* FeCo4Ga5 (P4/mmm): OFR2 (remark: doubtful: it includes the strain energy of another functional's geometry) formation energy -0.23 eV/atom
* LuGa2Al2 (I4/mmm), +2% biaxial strain in the (001) plane: DFT-PBEsol (remark: doubtful) energy relative to the unstrained cell 5.714 meV/atom
* Mo2VReTe8 (No. 44), -2% biaxial strain parallel to (010): r²SCAN+rVV10 longest distance from Re to its first shell of neighbours 2.680 Å, strain normal to the (010) plane 1.080 %
* GaPd6Te (P4/mmm): DFT (LDA) volume 14.9 Å³/atom
* AsNiO3 (Pnma): PET-OMat-S (machine-learned potential) (remark: not the ground state) volume 11.0 Å³/atom
* Cd3MnTe4 (No. 160), moments aligned ferromagnetically: Hartree-Fock net magnetic moment 0.62 μB/atom
* InB5AsSb5 (No. 156): DFT-r2SCAN density 5.990 g/cm³, mean distance to the nearest neighbour 2.269 Å, lattice constant a 3.795 Å, lattice constant c 18.95 Å, mean distance from the B site to its 4 nearest neighbours 2.294 Å
* Fe2CoNi2Ir7 (Cmm2): DFT-PBEsol density of states within about 0.4 eV of the Fermi level 1.215 states/eV per atom, spin polarisation near the Fermi level 0.69 %, largest spin moment on one atom 2.310 μB
* Y2ZrIr3 (No. 123), -1% biaxial strain parallel to (001): DFT-r2SCAN mean in-plane stress, positive in tension -2.686 GPa
* TiNiCu2 (No. 129): DFT-HSE06 volume 12.6 Å³/atom
* HfZrTiS3Se3 (Cm): rev-vdW-DF2 median energy of the optical transitions 1.948 eV
* Sc2VAsO8 (I-4), +2% uniaxial strain along [001]: DFT (LDA) computed band gap 2.61 eV
* Fe2Co3Mn4 (No. 12): DFT-PBEsol (remark: doubtful) volume 10.1 Å³/atom
* BaB2O3F2 (No. 157): rev-vdW-DF2 hole mass (harmonic mean over directions) 1.913 m_e
* PrAg2Ga2 (No. 139): PET-OMat-S (machine-learned potential) formation energy -0.40 eV/atom
* KrF2 (No. 136), at p = 4 GPa: HSE06+D3(BJ) computed smallest direct gap 5.289 eV, enthalpy relative to the I4/mmm structure 31.68 meV/atom